ordered Ga0.125Al0.875P [No. 111], point defect V_P^{0} (next to 3 Al and 1 Ga), supercell of 64 atoms / TASK / M_tot per cell 1.004 μB / maximum atom-resolved spin moment 0.288 μB
iron trigallide [No. 136], point defect Na_Fe, sublattice concentration 1/8 / BEEF-vdW (remark: doubtful) / M_tot per cell 0.370 μB / maximum atom-resolved spin moment 0.093 μB
Al3N2P [Cm], neutral P vacancy (site 1 of 2), 36-atom cell / r2SCAN+D4 / M_tot per cell 1 μB / maximum atom-resolved spin moment 0.065 μB
Hg3Cd4Te7 [No. 160], point defect Mn_Cd (site 3 of 4), sublattice concentration 1/12 / GAM / M_tot per cell 4.998 μB / maximum atom-resolved spin moment 4.395 μB
CdLi4P2 [No. 166], point defect V_Li^{0} (6-fold site), supercell of 28 atoms / GGA-PBEsol (remark: doubtful) / M_tot per cell 0.256 μB / maximum atom-resolved spin moment 0.030 μB
4H-zinc sulfide [No. 186], point defect C_S (site 1 of 2), sublattice concentration 1/16 / B3PW91 (remark: doubtful) / M_tot per cell 2 μB
scheelite-type BaMoO4 [I41/a], Cd substituting for Mo, 1 in 4 / r²SCAN / M_tot per cell 4 μB / maximum atom-resolved spin moment 0.871 μB
AgRuCa2O6 [No. 146], point defect Sr_Ca (site 1 of 2), sublattice concentration 1/14 / r2SCAN+D3(BJ)-ATM / M_tot per cell 7 μB / maximum atom-resolved spin moment 1.320 μB
LaOH [F-43m], F substituting for O, 1 in 8 / r²SCAN (remark: doubtful) / M_tot per cell 0.354 μB / maximum atom-resolved spin moment 0.013 μB
GaBNP, point defect Zn_Ga in a sheet, sublattice concentration 1/8 / DFT-LDA (remark: doubtful: the moment doesn't fit the electron count, so bands are partly filled on this k-mesh) / M_tot per cell 0.697 μB / maximum atom-resolved spin moment 0.338 μB
Ti2Mg2CaO7 [No. 44], point defect V_O^{0} (site 4 of 4), supercell of 24 atoms / r2SCAN+rVV10 / M_tot per cell 2 μB / maximum atom-resolved spin moment 0.542 μB
CuSr2LiO4 [No. 123], point defect Mg_Li, sublattice concentration 1/4 / MGGAC (remark: doubtful) / M_tot per cell 0.051 μB / maximum atom-resolved spin moment 0.026 μB
Sn2ZrHfSe8 [No. 164], point defect P_Se (site 2 of 4), sublattice concentration 1/24 / r2SCAN+D3(BJ) (remark: doubtful) / M_tot per cell 1 μB
Ir4VLa2Si3 [No. 115], point defect Ge_Si (5-fold site), sublattice concentration 1/9 / vdW-DF2 (remark: doubtful) / M_tot per cell 1.755 μB
wurtzite cadmium selenide, vanadium substitutional on cadmium, sublattice concentration 1/18 / DD-RSH-CAM / M_tot per cell 3 μB / maximum atom-resolved spin moment 2.083 μB
In2GaAlN4 [I-4], Cd substituting for In (site 1 of 2), 12.5% Cd / r²SCAN / M_tot per cell 0.998 μB / maximum atom-resolved spin moment 0.160 μB
SnHfS2Se2 [No. 156], point defect Ta_Sn (next to 6 Se), sublattice concentration 1/8 / rVV10 (remark: doubtful: the moment doesn't fit the electron count, so bands are partly filled on this k-mesh) / M_tot per cell 0.556 μB / maximum atom-resolved spin moment 0.136 μB
akimotoite (MgSiO3) [R-3], Fe substituting for Si, 25% Fe / GGA-PBEsol / M_tot per cell 2 μB / maximum atom-resolved spin moment 1.621 μB
Sn3S4Se2, point defect P_Se in a sheet, with 25% phosphorus / PBEsol+D3 (remark: doubtful) / M_tot per cell 0.328 μB / maximum atom-resolved spin moment 0.052 μB
KNbO3 [P4mm], Co substituting for Nb, 16.7% Co / r²SCAN / M_tot per cell 2 μB / maximum atom-resolved spin moment 1.234 μB
Al2InP3 [No. 146], point defect V_P^{0} (site 3 of 4), supercell of 48 atoms / vdW-DF2 / M_tot per cell 0.996 μB / maximum atom-resolved spin moment 0.047 μB
Hf2ZrCr2N5 [R-3m], neutral N vacancy (next to 6 Cr), 40-atom cell / HSE / M_tot per cell 19.44 μB / maximum atom-resolved spin moment 2.493 μB
NaSrLaF6 [P3], O substituting for F (next to 8 F, 1 La, 1 Na and 2 Sr), 5.56% O / r²SCAN / M_tot per cell 1 μB / maximum atom-resolved spin moment 0.904 μB
AgV2O6 [No. 2], neutral vanadium-on-silver antisite, supercell of 36 atoms / MS1 / M_tot per cell 0.000 μB / maximum atom-resolved spin moment 0.307 μB
BaAl2O4 [P6322], Br substituting for O (5-fold site), 12.5% Br / r²SCAN / M_tot per cell 1 μB / maximum atom-resolved spin moment 0.069 μB
Ni2Mg [No. 227], point defect Mn_Ni, sublattice concentration 1/16 / GGA-PBEsol (remark: doubtful) / M_tot per cell 3.011 μB
RhAgF4 [No. 65], point defect Pd_Rh, with 12.5% palladium / r2SCAN+rVV10 / M_tot per cell 1 μB / maximum atom-resolved spin moment 0.813 μB
TlGdS2 [No. 166], point defect P_S, with 7.14% phosphorus / GGA-PBEsol (remark: doubtful) / M_tot per cell 48.52 μB / maximum atom-resolved spin moment 6.920 μB
lithium fluoride [No. 139], point defect O_F, 25% O-doped, under -1.6% (001) epitaxial strain / r²SCAN / M_tot per cell 1 μB / maximum atom-resolved spin moment 0.771 μB
silver indium telluride [No. 122], point defect Mo_Ag, with 25% molybdenum / TASK (remark: doubtful: the run may have ended in a false, metastable or unconverged electronic or spin state) / M_tot per cell 1 μB / maximum atom-resolved spin moment 0.766 μB
geikielite (magnesium titanate) [No. 148], point defect As_Ti, sublattice concentration 1/8 / r²SCAN / M_tot per cell 1 μB / maximum atom-resolved spin moment 0.262 μB
Ga3BN3P [No. 156], point defect B_P^{0}, supercell of 32 atoms / GGA-PBEsol (remark: doubtful: the moment doesn't fit the electron count, so bands are partly filled on this k-mesh) / M_tot per cell 0.623 μB / maximum atom-resolved spin moment 0.114 μB